First-principles data

| Formula | Symmetry | System | Method | Result | experiment |
|---|---|---|---|---|---|
| indium antimonide-I | - | Co dopant on an In site (Co<sub>In</sub>), 1 in 16 | DFT (r2SCAN) | lattice constant a 6.508 Å; mean distance from the doped site to its 4 nearest neighbours 2.579 Å; change in volume per atom -2.234 % | - |
| magnesium metasilicate post-perovskite | Cmcm, orthorhombic | Cr dopant on a Si site (Cr<sub>Si</sub>), 25% Cr | hybrid DFT (HSE06) | lattice constant a 2.720 Å; lattice constant b 9.121 Å; lattice constant c 6.718 Å; mean distance from the doped site to its 6 nearest neighbours 1.891 Å; change in volume per atom 3.020 % | - |
| PtSr<sub>3</sub> | P312, trigonal | K dopant on a Sr site (K<sub>Sr</sub>), 1 in 18 | DFT (r2SCAN) | lattice constant a 7.439 Å; lattice constant c 7.128 Å; mean distance from the doped site to its 2 nearest neighbours 3.213 Å; change in volume per atom 0.545 % | - |
| NiAs-type barium oxide | - | - | DFT (PBEsol) | lattice constant a 3.746 Å; lattice constant c 6.538 Å | - |
| La2MnIr3 | R-3m | Ag substituting for Ir, 1 in 12 | DFT (r2SCAN) | lattice constant a 5.663 Å; lattice constant c 12.53 Å; mean distance from the doped site to its 12 nearest neighbours 3.024 Å; change in volume per atom 1.156 % | - |
| AlCu<sub>2</sub>BSe<sub>4</sub> | I-4, tetragonal | Ni dopant on a B site (Ni<sub>B</sub>), 1 in 4 | DFT (r2SCAN) | lattice constant a 5.449 Å; lattice constant c 10.59 Å; mean distance from the doped site to its 4 nearest neighbours 2.322 Å; change in volume per atom 2.318 % | - |
| Sr2LuBiO6 | P21/c | - | DFT (r2SCAN) | lattice constant a 5.858 Å; lattice constant b 5.949 Å; lattice constant c 10.18 Å | - |
| Hf<sub>6</sub>CN<sub>5</sub> | Cmmm, orthorhombic | - | DFT (r2SCAN) | lattice constant a 4.541 Å; lattice constant b 13.66 Å; lattice constant c 4.541 Å; density 13.59 g/cm³; mean distance to the nearest neighbour 2.254 Å; shortest distance between two atoms 2.233 Å | - |
| CoNbSi | P4/nmm, tetragonal | - | DFT (r2SCAN) | lattice constant a 3.595 Å; lattice constant c 6.199 Å; density 7.458 g/cm³; mean distance to the nearest neighbour 2.402 Å; shortest distance between two atoms 2.283 Å | - |
| CaV2O5 | Pmmn | Ir substituting for V, 1 in 8 | DFT (PBEsol) | lattice constant a 3.629 Å; lattice constant b 11.42 Å; lattice constant c 4.652 Å; mean distance from the doped site to its nearest neighbour 1.943 Å; change in volume per atom -1.553 % | - |
| Sc2CoAl3 | P63/mmc | - | DFT (r2SCAN) | lattice constant a 5.262 Å; lattice constant c 8.234 Å | - |
| In<sub>5</sub>Cu | I4/mcm, tetragonal | Pt dopant on a Cu site (Pt<sub>Cu</sub>), 1 in 4 | DFT (PBEsol) | lattice constant a 7.031 Å; lattice constant c 11.07 Å; mean distance from the doped site to its 10 nearest neighbours 2.897 Å; change in volume per atom 0.011 % | - |
| TiZr<sub>2</sub>Hf<sub>4</sub>N<sub>7</sub> | R3m, rhombohedral | C dopant on a N site (C<sub>N</sub>) (site 4 of 7), 14.3% C | DFT (r2SCAN) | lattice constant a 3.207 Å; mean distance from the doped site to its 6 nearest neighbours 2.274 Å; change in volume per atom 1.232 % | - |
| AlRh<sub>3</sub> | I4/mmm, tetragonal | - | DFT (r2SCAN) | lattice constant a 3.831 Å; lattice constant c 7.446 Å; density 10.20 g/cm³; mean distance to the nearest neighbour 2.671 Å; shortest distance between two atoms 2.671 Å | AlRh3 (phase not stated): density 10.089 g/cm³ (X-ray) |
| Ga<sub>7</sub>As<sub>4</sub>Sb<sub>3</sub> | P1, triclinic | Se dopant on a Sb site (Se<sub>Sb</sub>) (site 1 of 3), 1 in 6 | DFT (r2SCAN) | lattice constant a 4.153 Å; lattice constant b 5.858 Å; lattice constant c 14.96 Å; mean distance from the doped site to its 4 nearest neighbours 2.594 Å; change in volume per atom 0.044 % | - |
| SrNi2Ga2 | P4/nmm | - | DFT (r2SCAN) | lattice constant a 4.253 Å; lattice constant c 9.735 Å; density 6.497 g/cm³; mean distance to the nearest neighbour 2.582 Å; shortest distance between two atoms 2.406 Å | - |
| Sc<sub>2</sub>MgSe | R-3m, rhombohedral | - | DFT (r2SCAN) | lattice constant a 3.618 Å; lattice constant c 24.36 Å; density 3.486 g/cm³; mean distance to the nearest neighbour 2.795 Å; shortest distance between two atoms 2.665 Å | - |
| lead titanate | C2/c, monoclinic | S dopant on an O site (S<sub>O</sub>) (site 2 of 3), 1 in 24 | DFT (PBEsol) | lattice constant a 11.23 Å; lattice constant b 10.39 Å; lattice constant c 6.058 Å; mean distance from the doped site to its nearest neighbour 2.268 Å; change in volume per atom 0.184 % | - |
| Mg3Rh3In | R-3m | Ir substituting for Rh, 1 in 12 | DFT (r2SCAN) | lattice constant a 8.804 Å; lattice constant c 5.364 Å; mean distance from the doped site to its 8 nearest neighbours 2.692 Å; change in volume per atom 0.055 % | - |
| AgS<sub>2</sub> | Cc, monoclinic | Cl dopant on a S site (Cl<sub>S</sub>) (site 3 of 4), 1 in 32 | DFT (r2SCAN) | lattice constant a 6.389 Å; lattice constant b 11.22 Å; lattice constant c 7.809 Å; mean distance from the doped site to its nearest neighbour 2.525 Å; change in volume per atom 0.539 % | - |
| BaSr4Ca | P4/mmm | - | DFT (r2SCAN) | lattice constant a 4.863 Å; lattice constant c 13.98 Å; density 2.651 g/cm³; mean distance to the nearest neighbour 4.122 Å; shortest distance between two atoms 4.051 Å | - |
| Hg<sub>2</sub>CdSe<sub>2</sub>Te | Cmc2<sub>1</sub>, orthorhombic | - | DFT (r2SCAN) | lattice constant a 13.34 Å; lattice constant b 7.710 Å; lattice constant c 7.302 Å; density 7.068 g/cm³; mean distance to the nearest neighbour 2.693 Å; shortest distance between two atoms 2.653 Å | - |
| Mo<sub>6</sub>W | I4/mmm, tetragonal | Nb dopant on a Mo site (Nb<sub>Mo</sub>) (site 3 of 3), 3.33% Nb | DFT (r2SCAN) | lattice constant a 3.158 Å; lattice constant c 22.08 Å; mean distance from the doped site to its 8 nearest neighbours 2.753 Å; change in volume per atom 0.383 % | - |
| Ga<sub>4</sub>In<sub>3</sub>P<sub>3</sub>As<sub>4</sub> | Cm, monoclinic | Si dopant on a P site (Si<sub>P</sub>) (site 2 of 3), 1 in 9 | DFT (r2SCAN) | lattice constant a 7.043 Å; lattice constant b 4.066 Å; lattice constant c 23.67 Å; mean distance from the doped site to its 4 nearest neighbours 2.479 Å; change in volume per atom 0.240 % | - |